Q: What does HSE give for the Si_Zr defect in ordered PbZr₀.₅Ti₀.₅O₃ (space group R3m) (remark: this charge state isn't settled)?
A: The distance from the Si atom to its nearest neighbour, O (charge +2) is 1.63 Å, the displacement of the Si atom from the lattice site (charge +2) is 0.70 Å, the distance from the Si atom to its nearest neighbour, O (charge 0) is 1.64 Å, the displacement of the Si atom from the lattice site (charge 0) is 0.57 Å, the distance from the Si atom to its nearest neighbour, O (charge -2) is 1.66 Å and the displacement of the Si atom from the lattice site (charge -2) is 0.77 Å.

Task: estimate the r²SCAN result for the Siᵢ defect in B-tantalum pentoxide.
Answer: distance from the Si atom to its nearest neighbour, O (charge +4) 1.74 Å and distance from the Si atom to its nearest neighbour, O (charge +3) 1.74 Å

Task: estimate the r²SCAN result for interstitial Si in ZnInGaO4 (space group R3m) (remark: this charge state isn't settled).
Answer: distance from the Si atom to its nearest neighbour, O (charge +2) 1.69 Å

Q: What does DD-RSH-CAM give for the Si_Hf defect in monoclinic hafnium oxide?
A: The distance from the Si atom to its nearest neighbour, O (charge -1) is 1.66 Å, the displacement of the Si atom from the lattice site (charge -1) is 0.62 Å, the distance from the Si atom to its nearest neighbour, O (charge -2) is 1.74 Å and the displacement of the Si atom from the lattice site (charge -2) is 0.51 Å.